tetragonal Ti$_3$Rh$_2$Au (P4/mmm) / r2SCAN meta-GGA / first-neighbor distance r(Ti–Rh) 2.63 Å / first-neighbor distance r(Ti–Au) 2.87 Å
monoclinic Sc$_2$W$_2$Si$_2$C (C2/m) / r2SCAN meta-GGA / reflectivity for light of wavelength 450 nm 49 % / reflectivity for light of wavelength 550 nm 49 % / reflectivity for light of wavelength 633 nm 48 % / reflectivity for light of wavelength 650 nm 48 %
monoclinic Ca$_8$Au$_2$Zn (Cm) / r2SCAN meta-GGA / electric field gradient V$_{zz}$ at Zn -1.29 ×10²¹ V/m² / EFG asymmetry parameter η at the Zn site 0.62 / size of the Zn NMR quadrupolar coupling C$_Q$ 3.80 MHz / highest zero-field quadrupole resonance frequency of the Zn nuclei 1.07 MHz
monoclinic C$_8$H$_{16}$Au$_2$N$_8$Zn (C2/m) / r2SCAN+SOC / hole-band spin splitting 0.00 meV / spin-splitting parameter α of the valence band 0.00 eV Å / magnitude of the conduction-band spin splitting 0.00 meV / spin-splitting coefficient α$_{CB}$ 0.00 eV Å